{"compound": "an isolated pair of neutral Zn and Pd atoms", "system": "lowest electronic state found, head-on collision, by centre-of-mass energy", "method": "scalar-relativistic r2SCAN", "remark": "not checked against measurements", "distance of closest approach (at 1 eV) [Å]": 1.825, "distance of closest approach (at 3 eV) [Å]": 1.723, "distance of closest approach (at 10 eV) [Å]": 1.547, "distance of closest approach (at 30 eV) [Å]": 1.339, "distance of closest approach (at 100 eV) [Å]": 1.083, "distance of closest approach (at 300 eV) [Å]": 0.843}
{"compound": "free pair of neutral beryllium and iodine atoms", "system": "energies in the center-of-mass system, collision at zero impact parameter, lowest state found", "method": "scalar-relativistic r2SCAN", "remark": "not checked against measurements", "distance of closest approach (at 1 eV) [Å]": 1.625, "distance of closest approach (at 3 eV) [Å]": 1.544, "distance of closest approach (at 10 eV) [Å]": 1.372, "distance of closest approach (at 30 eV) [Å]": 1.134, "distance of closest approach (at 100 eV) [Å]": 0.830, "distance of closest approach (at 300 eV) [Å]": 0.595}
{"compound": "free pair of neutral technetium and platinum atoms", "system": "energies in the center-of-mass system, collision at zero impact parameter, lowest state found", "method": "scalar-relativistic r2SCAN", "remark": "not checked against measurements", "distance of closest approach (at 300 eV) [Å]": 0.961, "distance of closest approach (at 1000 eV) [Å]": 0.731, "distance of closest approach (at 3000 eV) [Å]": 0.536}
{"compound": "free pair of neutral fluorine and calcium atoms", "system": "energies in the center-of-mass system, collision at zero impact parameter, lowest state found", "method": "scalar-relativistic PBE0", "remark": "not checked against measurements", "distance of closest approach (at 1 eV) [Å]": 1.380, "distance of closest approach (at 3 eV) [Å]": 1.329, "distance of closest approach (at 10 eV) [Å]": 1.202, "distance of closest approach (at 30 eV) [Å]": 1.002, "distance of closest approach (at 100 eV) [Å]": 0.765, "distance of closest approach (at 300 eV) [Å]": 0.575}
{"compound": "an isolated pair of neutral P and Lu atoms", "system": "lowest electronic state found, head-on collision, by centre-of-mass energy", "method": "scalar-relativistic Hartree-Fock", "remark": "not checked against measurements", "distance of closest approach (at 1000 eV) [Å]": 0.566, "distance of closest approach (at 3000 eV) [Å]": 0.3966}
{"compound": "free pair of neutral lithium and vanadium atoms", "system": "energies in the center-of-mass system, collision at zero impact parameter, lowest state found", "method": "scalar-relativistic Hartree-Fock", "remark": "not checked against measurements", "distance of closest approach (at 1000 eV) [Å]": 0.2561, "distance of closest approach (at 3000 eV) [Å]": 0.1417}
{"compound": "free pair of neutral scandium and zirconium atoms", "system": "energies in the center-of-mass system, collision at zero impact parameter, lowest state found", "method": "scalar-relativistic LDA", "remark": "not checked against measurements", "distance of closest approach (at 1000 eV) [Å]": 0.567, "distance of closest approach (at 3000 eV) [Å]": 0.3895}
{"compound": "free pair of neutral yttrium and bismuth atoms", "system": "energies in the center-of-mass system, collision at zero impact parameter, lowest state found", "method": "scalar-relativistic MP2", "remark": "not checked against measurements; lacks spin-orbit coupling, which matters here; less sure, as one determinant describes the pair poorly", "distance of closest approach (at 10 eV) [Å]": 1.865}
{"compound": "free pair of neutral lanthanum and hafnium atoms", "system": "energies in the center-of-mass system, collision at zero impact parameter, lowest state found", "method": "scalar-relativistic r2SCAN", "remark": "not checked against measurements; r2SCAN's free La atom has a configuration that isn't the lowest in CCSD(T); lacks spin-orbit coupling, which matters here", "distance of closest approach (at 1 eV) [Å]": 2.001, "distance of closest approach (at 3 eV) [Å]": 1.915, "distance of closest approach (at 10 eV) [Å]": 1.744, "distance of closest approach (at 30 eV) [Å]": 1.525, "distance of closest approach (at 100 eV) [Å]": 1.249}
{"compound": "free pair of neutral krypton and zirconium atoms", "system": "energies in the center-of-mass system, collision at zero impact parameter, lowest state found", "method": "scalar-relativistic CCSD(T)", "remark": "not checked against measurements", "distance of closest approach (at 1 eV) [Å]": 2.448, "distance of closest approach (at 3 eV) [Å]": 2.136, "distance of closest approach (at 10 eV) [Å]": 1.810, "distance of closest approach (at 30 eV) [Å]": 1.503, "distance of closest approach (at 100 eV) [Å]": 1.179, "distance of closest approach (at 300 eV) [Å]": 0.896}
{"compound": "free pair of neutral neon and zirconium atoms", "system": "energies in the center-of-mass system, collision at zero impact parameter, lowest state found", "method": "scalar-relativistic ωB97M-V", "remark": "not checked against measurements", "distance of closest approach (at 1000 eV) [Å]": 0.4674, "distance of closest approach (at 3000 eV) [Å]": 0.3052}
{"compound": "an isolated pair of neutral F and Hf atoms", "system": "lowest electronic state found, head-on collision, by centre-of-mass energy", "method": "scalar-relativistic CCSD(T)", "remark": "not checked against measurements; lacks spin-orbit coupling, which matters here", "distance of closest approach (at 1 eV) [Å]": 1.385, "distance of closest approach (at 3 eV) [Å]": 1.349, "distance of closest approach (at 10 eV) [Å]": 1.255, "distance of closest approach (at 30 eV) [Å]": 1.103, "distance of closest approach (at 100 eV) [Å]": 0.886}